DFT results

| formula | symmetry | system | functional | remark | result |
|---|---|---|---|---|---|
| Bi<sub>2</sub>Sb<sub>2</sub>SeTe<sub>5</sub> | Pm, No. 6 | sheet, 1 layer thick | PBE+D3(BJ) | doubtful | conduction band minimum below the vacuum level 4.44 eV |
| BiRuO3 | R3c | Mg substituting for Bi, 1 in 6 | PBE | - | substitution energy -2.87 eV |
| Cu2InGaO4 | P-3m1 | - | PBE | - | elastic constant C<sub>33</sub> 368.4 GPa; elastic constant C<sub>44</sub> 23.16 GPa |
| FeMnTe<sub>2</sub>(11-20) | P-3m1, No. 164 | 4.1 Å thick layer | PBE | - | degree of spin polarisation around E<sub>F</sub> -8.19 %; maximum site-projected spin moment 4.063 μB |
| ordered Ge<sub>0.75</sub>Si<sub>0.25</sub> | P3m1, No. 156 | - | r2SCAN | - | computed largest energy gap near the Fermi level 0.318 eV; computed highest occupied to lowest unoccupied eigenvalue gap 0.318 eV |
| ordered K<sub>2</sub>Se<sub>0.5</sub>S<sub>0.5</sub> | P4/mmm, No. 123 | - | PET-OMat-S+D3(BJ) (machine-learned potential) | - | volume per atom 34.8 A^3/atom |
| C<sub>2</sub>MoTa | P-6m2, No. 187 | niobium-on-tantalum substitution, x_Nb = 25% | r2SCAN | - | average DOS within approximately ±0.4 eV of the Fermi level 0.481 states/eV per atom |
| CNNbTi(11-20) | R3m, No. 160 | 9.3 Å thick layer | PBEsol | doubtful: it includes the strain energy of another functional's geometry | surface energy 3.05 J/m^2 |